Calculated properties

| Compound | Space group | Functional | Energy separation between the two highest valence bands [eV] |
|---|---|---|---|
| Ga2TaSbO8 | Cmmm | r2SCAN meta-GGA | 0.40 |
| C16H14N2O4Zn | P-1 | r2SCAN+rVV10 | 0.00 |
| BaGa2Se2S2 | Cccm | r2SCAN+rVV10 | 0.00 |
| C3H7N3O5 | C2/c | r2SCAN+rVV10 | 0.00 |